First-principles data

| Compound | Symmetry | Method | Adsorption energy of whole H2 in r2SCAN [eV] |
|---|---|---|---|
| CrFe3As4 (101) surface | Pm, #6 | r2SCAN meta-GGA | -0.11 |